Simulation summary

A pair made of a substitutional carbon impurity at the oxygen site and a substitutional germanium impurity at the aluminum site (CO–GeAl) in alpha-Al2O3 (lowest-energy configuration for each charge state) was studied in r²SCAN (remark: not checked against measurements), where its relaxation volume at charge -1, Fermi level at the top of the valence band equals 9.1 Å3, its relaxation volume of the defect with charge -1, electron chemical potential at the CBM equals 1.2 Å3, its strain derivative of the defect formation energy, dE_f/dε, for biaxial tension in the (001) plane, q = -1, EF at the VBM equals -336 meV/%, its strain derivative of the defect formation energy for uniaxial stress along [100] (tensile strain positive), charge state -1, EF at the VBM, minimum over defect orientations equals -140 meV/% and its formation energy change per unit tensile strain under [100] uniaxial stress, highest value over orientations, q = -1, EF at the valence band maximum equals -103 meV/%.

the reaction Pt(CH2CHCH2)2* → Pt(CH2CHCH2)(CH2CHCH)* + H* on Si-terminated PtSi(011) (axes b < a < c) precovered with 3.8 CH3 per nm² (periodic surface cell of 1.58 square nanometres) was studied in optB88-vdW//rev-vdW-DF2 (remark: the same calculation in rev-vdW-DF2 missed its lab check on clean surfaces' barriers; the layer rearranges into a higher form than its reference, and a lower one may exist; the barrier may be too high, as the path starts above the reactants' lowest state; the barrier may be too low, as DFT didn't follow the whole path), where its activation barrier relative to the adsorbed reactant equals 1.41 eV.

Within r²SCAN+rVV10, the reaction 1/2 N2(g) → N(surface) on rearranged bare-surface C54-TiSi2(001) with 11.5 N atoms per nm² adsorbed (in-plane supercell area: 1.57 nm2) (remark: not checked against measurements; a rebuilt layer, which a real surface needn't reach) is found to have a cumulative average reaction energy up to this coverage, starting from zero of -1.71 eV and a mean energy change of the reaction on going from 7.7 nm⁻² to this coverage of -1.82 eV.

Within PBEsol + non-self-consistent spin-orbit coupling on rescaled r²SCAN geometries, a suspended (110)-oriented film, 2.27 nm in thickness, of RuSi (Pm-3m) (11-atomic-layer film with current flowing along [1-10] at 300 K) (remark: not checked against measurements) is found to have a conductance per unit width in the ballistic limit of 11.9 G₀/nm, a ballistic conductance per unit area of 0.406 ×10¹⁵ S/m², a ballistic conductance per unit area relative to bulk of 0.943 and a conductivity normalised by its bulk value at the same constant τ of 0.692.

A pair made of a substitutional nitrogen impurity at the oxygen site and a substitutional niobium impurity at the zirconium site (NO–NbZr) in monoclinic ZrO2 (q = -1, S = 1/2, 4-fold coordinated O site with a mean Zr–O distance of 2.21 Å, approximate C1 symmetry) was studied in r²SCAN on HSE06 geometries, where its N↑ − N↓ summed over all N atoms equals 0.01 electrons, its N↑ − N↓ summed over all Nb atoms equals 0.73 electrons, its N↑ − N↓ summed over all O atoms equals 0.17 electrons and its N↑ − N↓ summed over all Zr atoms equals 0.10 electrons.

Within DD-RSH-CAM, a substitutional silicon impurity at the selenium site (SiSe) in ZnMgSe2 (P-4m2) (chemically ordered alloy) (remark: this charge state isn't settled) is found to have a nearest-neighbour distance dNN of Si (neighbour: Se), charge +4 of 2.36 Å, an off-center displacement of Si (charge state +4) of 2.30 Å, a nearest-neighbour distance dNN of Si (neighbour: Zn), charge +2 of 2.34 Å, an off-center displacement of Si (charge state +2) of 1.96 Å, a nearest-neighbour distance dNN of Si (neighbour: Zn), charge 0 of 2.42 Å and an off-center displacement of Si (charge state 0) of 0.20 Å.

Within HSE06, V_O defect in the interface region of SiO2 on Si(111) (a-SiO2 side, 1.9 Å from interface 1, site with 2 Si nearest neighbors) (remark: one site in one model) is found to have a total spin moment in charge state 0 of 0.00 μB and a d(Si–Si), shortest across the vacancy in the 0 charge state of 2.36 Å.

Within rev-vdW-DF2 on r²SCAN+rVV10 geometries, the reaction Si-H + NH3 → Si-NH2 + H2 of one molecule with one Si-H bond in hydrogenated a-Si containing 10 atomic percent hydrogen (represented by H12Si108) (averaged over 3 representative bonds) (remark: barely checked against measurements; a learned potential made the glass; some cells of the glass have a lower form; probably about 0.2 eV too low, to judge by coupled cluster on molecules) is found to have a transition state energy ETS (referenced to the free gas and pristine glass) of 1.19 eV.

Within r²SCAN molecular dynamics, the recoil ejection of H2O from the surface of HCl-modified (1.4 nm⁻²) reconstructed a-SiO2 surface with OH (single trajectory, 1.096 eV kick to the whole H2O along the outward normal, not covalently bound, O 2.30 Å below the topmost atom, 1.45 nm² surface cell at 0 K) (remark: may be off, as the trajectory didn't conserve energy well; a learned potential made the glass) is found to have an increase in potential energy at t = 128.91 fs of 0.73 eV and an increase in potential energy at t = 155.91 fs of 0.81 eV.

Within RPBE on rescaled rev-vdW-DF2 geometries, Ir substituting for one Mo atom at a depth of 0.6 Å in Si-terminated Mo3Si(110) (remark: the same calculation in rev-vdW-DF2 missed its lab check on pure metals) is found to have an E_sub (Ir replacing Mo, solid Ir and Mo as references) of -0.08 eV and a segregation energy relative to the equivalent site 4.1 Å below the surface (negative if this site is favored) of -0.77 eV.

Within optB88-vdW//rev-vdW-DF2, the elementary step CpAl(CH3CH(CH2)CH3)2* → CpAl(CH3CH(CH2)CH3)* + CH3CH(CH2)CH3* over RhAl(110) with mixed Al/Rh termination (remark: the same calculation in rev-vdW-DF2 missed its lab check; an adsorbate's ring lies on the surface, and has nearly left its metal) is found to have an activation barrier relative to the adsorbed reactant of 0.54 eV.

A C atom (bonded to 2 H, C and Zn; C-C 1.52 Å, C-Zn 1.95 Å) of intact adsorbed ZnEt2 on Ru(0001) surface with a 1/4 ML p(2×2) oxygen adlayer in hcp hollow sites (adsorbed at an areal density of 0.57/nm²) was studied in PBEsol ΔSCF on r²SCAN+rVV10 geometries (remark: its lab check passed, but had no case like this; at best metastable, as a reacted form is lower), where its C 1s core-level binding energy relative to EF (calibrated against one experimental peak) equals 283.30 eV.

Within r²SCAN+rVV10, Nb_Hf-doped HfS2 (P-3m1) at 4.17% site fraction, 6.2×10²⁰ Nb/cm³ (bulk layered crystal, periodic array of neutral dopants, at the undoped r2SCAN+rVV10 lattice, site symmetry 2/m) (remark: not checked against measurements; another form is close in energy, and other methods may prefer it) is found to have an average Nb nearest-neighbor distance of 2.512 Å, a shortest bond length around Nb of 2.478 Å, a maximum Nb–ligand bond length of 2.529 Å, a Nb displacement from the substitutional site of 0.00 Å, a total spin moment per impurity of 1 μB and a mean nearest-neighbour distance at the substitution site in the pristine host of 2.539 Å.

A surface Si atom (bonded to 3 Si, and to Si of the adsorbate; 1.1 Å below the adsorbate-free surface's top heavy atom) beside reacted SiH2Cl2 (split into ClH2Si (on Si) and Cl (on Si)) on clean Si(111)-(2×2) adatom–rest-atom surface (adsorbed at an areal density of 0.65/nm²) was studied in r²SCAN+rVV10 (remark: the real surface's full reconstruction is left out; other products may be lower), where its bond length d(Si-Si) equals 2.34 Å and its bond length from surface Si to adsorbate Si equals 2.35 Å.

Within G0W0@ωB97X-D3(BJ)//ωB97X-D3(BJ), gaseous Co(iPr-amd) (name: (N,N'-diisopropylacetamidinato)cobalt) (remark: not checked against measurements) is found to have a binding energy of occupied level 1, counted from the highest, with levels of like energy grouped of 6.0 eV, a binding energy of occupied level 2, counted from the highest, with levels of like energy grouped of 6.3 eV, a binding energy of occupied level 3, counted from the highest, with levels of like energy grouped of 6.8 eV, a binding energy of occupied level 4, counted from the highest, with levels of like energy grouped of 7.0 eV, a binding energy of occupied level 5, counted from the highest, with levels of like energy grouped of 7.2 eV and a binding energy of occupied level 6, counted from the highest, with levels of like energy grouped of 7.3 eV.

Within LDA, polar orthorhombic (Pca21) HfO2 with C on 1.56% of the anion sites and compensating vacancies on 1.56% of the O sites (stress-free, Hf32CO62 cell, single domain, axis 1 the long one and 3 along the polarization as counted from fluorite) (remark: not checked against measurements) is found to have a piezoelectric tensor component e33 of -1.15 C m⁻², a piezoelectric tensor component e31 of -1.07 C m⁻², a piezoelectric tensor component e32 of -1.15 C m⁻², a piezoelectric tensor component e15 of -0.09 C m⁻² and a piezoelectric tensor component e24 of 0.82 C m⁻².

A Zn atom (bonded to 4 O at 1.88 to 2.04 Å) in amorphous multicomponent oxide with In, Ga and Zn cations in a mole ratio of 1:3:6 (quenched structure 5, no defects) was studied in r²SCAN with semicore states (remark: such values missed their lab check; a learned potential made the glass), where its ⁶⁷Zn NQCC (C_Q) equals -21.5 MHz.

Within DD-r²SCAN, a substitutional boron impurity at the beryllium site (BBe) in wurtzite BeO (total magnetic moment 0 μB for q = +1 and 1 μB for q = 0) (remark: one charge is never the lowest (negative U); such values missed their lab check) is found to have a Franck–Condon relaxation energy in charge state +1 after a vertical transition from charge state 0 of 3.99 eV.

the gas-phase oxidative addition CoCl2 + CH3CH2I → Co(C2H5)Cl2I was studied in ωB97X-D3(BJ) (remark: spin-contaminated; a ground state's spin is unsure), where its Co Hirshfeld charge (product) equals 0.22 e.

An N atom (bonded to 2 C and Ta; N-C 1.45 to 1.46 Å, N-Ta 2.05 Å) of intact adsorbed Ta(NMe2)5 on pristine NiSi(010) in the Pnma setting with b as the smallest lattice parameter (adsorbed at an areal density of 0.44/nm²) was studied in r²SCAN+rVV10 (remark: the thin slab distorts; the surface is metastable, as it has a lower form; at best metastable, as a reacted form is lower), where its vertical offset Δz from the highest non-H atom of the pre-adsorption surface equals 5.0 Å.

Ba on Hf's site next to Ti on Hf's site in monoclinic HfO2 (P21/c) (charge -1, spin 1/2, about C1 symmetry, nucleus: Ti with 6 O at 1.85 to 2.18 Å, part of the defect, 2.97 Å from the atom with the most spin) was studied in r²SCAN on HSE06 geometries (remark: this charge is never the stable one), where its Voronoi spin population of the atom equals -0.003 electrons.

An Al atom (in C2H5Al; bonded to C, and to 3 O of the surface) of the adsorbed product of the step O-H* + O-AlEt2* → (O)2AlEt* + C2H6 (earlier: AlEt3 monomer binds at O-H and loses Et as C2H6) on non-crystalline Ta2O5 carrying 4.7 OH per nm² of surface (adsorbed at an areal density of 0.79/nm²) was studied in PBEsol ΔSCF on r²SCAN+rVV10 geometries (remark: not checked against measurements; one small patch, and a learned potential made the glass; the surface is metastable, as it has a lower form; the product may have lower forms), where its Al 2p3/2 core-electron binding energy shift (ΔCEBE) from Al attached to 3 C in gaseous Al(C2H5)3 equals -0.64 eV.

Within r²SCAN+rVV10, the Pt(111)/wz-Al0.67Sc0.33N(0001)/Pt(111) heterostructure under short-circuit conditions (8 cation planes thick, ordered alloy with zigzag chains of the rarer cation, fcc Pt strained to fit the film, abrupt single-domain model, with Sc in place of all the outermost cations at its top interface, polarized toward the top interface, planes counted from the interface that the polarization points away from) (remark: not checked against measurements) is found to have an average Bader charge of the cations in cation plane 7 of 2.23 e and an average Bader charge of the cations in cation plane 8 of 1.80 e.

Within r²SCAN+rVV10, ZnEt2 adsorbed on AlN(0001), with three F for every four top Al atoms (intact molecule, surface coverage 1.00 nm^-2) (remark: the slab has an unscreened polarization field; at best metastable, as a reacted form is lower in r2SCAN+rVV10; a bond of the surface opens) is found to have a total Bader charge summed over the adsorbate atoms, net of nuclear charge of 0.07 e and a vacuum level shift upon adsorption of -0.42 eV.